First-principles data

We ran PBE0-D3(BJ)//ωB97X-D3(BJ) on the gas-phase Nb(CH<sub>3</sub>)<sub>3</sub>Cl<sub>2</sub>···Zn(C<sub>2</sub>H<sub>5</sub>)<sub>2</sub> adduct formed prior to ligand exchange to Nb(C<sub>2</sub>H<sub>5</sub>)(CH<sub>3</sub>)<sub>3</sub>Cl and Zn(C<sub>2</sub>H<sub>5</sub>)Cl (singlet) (remark: not checked against measurements) and found that its ΔH_298 with respect to the isolated reactants is -20.6 kJ/mol.

When the gas-phase Al(CH<sub>3</sub>)<sub>2</sub>Cl···SiH(CH<sub>3</sub>)<sub>3</sub> adduct formed prior to ligand exchange to AlH(CH<sub>3</sub>)<sub>2</sub> and SiCl(CH<sub>3</sub>)<sub>3</sub> (singlet) is calculated with r2SCAN-D4//ωB97X-D3(BJ) (remark: not checked against measurements), the ΔH_298 with respect to the isolated reactants is -40.9 kJ/mol.

We ran ωB97M-V//ωB97X-D3(BJ) on the product complex of the gas-phase ligand exchange Ni(acac)2 + Al(CH3)3 → Ni(acac)(CH3) + Al(acac)(CH3)2 (triplet; acac: acetylacetonate) (remark: not checked against measurements; a ground state's spin is unsure) and found that its ΔH_298 with respect to the isolated reactants is -135.1 kJ/mol.

We ran ωB97M-V//ωB97X-D3(BJ) on an intermediate of the proton-transfer (protolysis) reaction PtF<sub>6</sub> + CH<sub>3</sub>SH → Pt(CH<sub>3</sub>S)F<sub>5</sub> + HF in the gas phase (triplet, whose only reacting bonds are the old Pt-F and the new H-F) (remark: not checked against measurements; strong spin-orbit coupling is left out) and found that its ΔH_298 with respect to the isolated reactants is -297.3 kJ/mol.